Simulation summary

crystal  symmetry  system  experiment  functional  remark  result
LaAgIn3  I4mm  -  -  BEEF-vdW  without LO-TO splitting  top optical phonon 182 cm-1
Sr₂AgAuO₄  C2/m  +1% equibiaxial strain in (100)  -  GGA-PBEsol  -  energy relative to the unstrained cell 1.247 meV/atom; mean in-plane stress, positive in tension 1.304 GPa
Mg₃Cd₂HgS₆  P3m1  -  -  PET-OMat-S (machine-learned potential)  -  elastic constant C44 16.83 GPa; Poisson's ratio (Hill average) 0.350; longitudinal speed of sound in a polycrystal 4.467 km/s; transverse speed of sound in a polycrystal 2.146 km/s; elastic Debye temperature 246.5 K
VMoSi₃Ge  Cm  +1.5% equibiaxial strain in (100)  -  r²SCAN  without LO-TO splitting  top optical phonon 403 cm-1
W₂TiB₂  P4/mbm  -  -  SevenNet-0 (machine-learned potential)  without LO-TO splitting  top optical phonon 575 cm-1
Ra₂ZnF₆  P-3m1  same cell size and shape as Ba₂ZnF₆  -  r²SCAN  -  mean distance to the nearest neighbour 2.177 Å; mean distance from the Ra site to its 12 nearest neighbours 2.839 Å
BaCa₃Se₄  P4/mmm  -  -  r²SCAN  -  lowest optical phonon at the zone centre (negative if imaginary) 47.95 cm⁻¹; mean electronic relative permittivity 5.009; long-wavelength refractive index (mean over directions) 2.238; birefringence (extraordinary less ordinary index) -0.001
BaTl₂S₂Se₂  Cccm  -  -  MACE-MPA-0 (machine-learned potential)  -  volume 31.8 Å³/atom
Sn₂Ge₃C  P3m1  +2.4% equibiaxial strain in (10-10)  -  r²SCAN  -  density of states within about 0.2 eV of the Fermi level 0.103 states/eV per atom; energy relative to the unstrained cell 11.87 meV/atom; mean in-plane stress, positive in tension 3.434 GPa
Cu₂Zn₃  P-3m1  same cell size and shape as Cu₂Al₃  -  HSE  -  computed band gap 0.00 eV
RbMgAuSe2  P2/c  on the lattice of KMgAuSe2  -  DD-RSH-CAM  -  computed band gap 3.83 eV
Sn₄Te₃S₂Se₃  Cm  -  -  rVV10  -  energy of formation -0.24 eV/atom
BaTa₂O₆ (barium metatantalate)  P-31m  -  -  r²SCAN  doubtful  mean electron mass 2.25 m_e
MnSe₂ (manganese diselenide)  P-3m1  same cell size and shape as MnS₂  unstrained MnSe2 (cubic, Pa-3): ordered moment 5 μB (for Mn, 4.2 K)  BEEF-vdW  -  density of states within about 0.2 eV of the Fermi level 0.480 states/eV per atom; mean Fermi velocity 3.393 10⁵ m/s; spin polarisation near the Fermi level -26.77 %; largest spin moment on one atom 2.761 μB
RbTaOI₃Br  P1  -  -  rVV10  -  hole mass (harmonic mean over directions) 0.746 m_e; shear modulus (Hill average) 12.94 GPa; Young's modulus (Hill average) 32.07 GPa; highest zone-centre vibration of the computed cell 445.5 cm⁻¹; energy of mixing from RbTaOBr4 and RbTaOI4 in the C2 structure -0.017 meV/atom; Poisson's ratio (Hill average) 0.240
Sc3InN4  I4/mmm  at 4.5 GPa  -  GGA-PBEsol  -  computed smallest direct gap 0.582 eV
InAsO₄ (indium arsenate)  I4₁/amd  -  InAsO4 (phase not stated): formation enthalpy -233.8 kcal/mol (298 K)  r²SCAN  -  energy of formation -1.56 eV/atom
In₂GaAl₂As₅  I-4m2  -  -  LDA  -  mean electron mass 0.04 m_e
B2 VRu  Pm-3m  -  -  r²SCAN  -  energy of formation -0.28 eV/atom
K2SnTeO6  R3  -  -  SevenNet-l3i5 (machine-learned potential)  -  energy of formation -1.54 eV/atom
Y₂ScRh₃Ni₃In₃  Imm2  +1% equibiaxial strain in (010)  -  optB88-vdW  -  density of states within about 0.4 eV of the Fermi level 0.675 states/eV per atom
Al₃BP₃Sb  P3m1  at p = 4 GPa  -  GGA-PBEsol  -  change in volume -4.459 %
Ge₃Si₅  R3m  -0.8% [0001] uniaxial strain  -  r²SCAN  -  energy relative to the unstrained cell 0.761 meV/atom; uniaxial stress, positive in tension -1.450 GPa
CaRh₃GaGe  P-6m2  -  -  PET-OMAD-S (machine-learned potential)  -  shear modulus (Hill average) 67.61 GPa; Young's modulus (Hill average) 174.6 GPa; elastic constant C11 201.7 GPa; elastic constant C12 72.43 GPa; elastic constant C13 118.2 GPa; elastic constant C33 272.8 GPa